DFT results

We ran HSE06 hybrid DFT on a C dangling bond (backed by three Si) with As in place of the C near the interface of SiO2 on the polar faces of 4H-SiC (0.9 Å into the 4H-SiC from interface 2, the C face, (000-1), of 4H-SiC against SiO2) (remark: one site in one model; not checked against measurements) and found that its passivation reaction energy (negative if exothermic) exchanging atoms with grey As and graphite (Fermi level at mid-gap of 4H-SiC) is -0.49 eV.